First-principles data

Ta4VMn5 (P4/mmm), (101) surface, 5.9 Å slab | r2SCAN+rVV10 | surface energy: 4.07 J/m2
Ta8Cr (I4/mmm), neutral Ta-site vacancy (8-fold site), 27-atom simulation cell | r2SCAN | mean outward shift of the defect site's first shell of neighbours: -0.114 Å | largest shift of a host atom: 0.124 Å
Sb3Se2S (P1) | rev-vdW-DF2 | mean distance from S to its 2 nearest neighbours: 2.572 Å
Ni2Cu3Ag3Al2 (Pm) | LDA | calculated band gap: 0.00 eV
HfNbCN (P3m1) | HSE06 | density of states within about 0.2 eV of the Fermi level: 0.216 states/eV per atom
HfZr2Ti2N5 (Immm), neutral Ti-on-Zr antisite defect, 50-atom simulation cell | r2SCAN | mean outward shift of the defect site's first shell of neighbours: -0.055 Å | largest shift of a host atom: 0.060 Å
Nb3Ni (Pm-3n), neutral Nb-on-Ni antisite, 32-atom cell, Ni-rich | HSE06 (remark: doubtful: it includes the strain energy of another functional's geometry) | formation energy: 0.45 eV
CdZn4Se3Te2 (Imm2) | PBEsol | formation energy: -0.52 eV/atom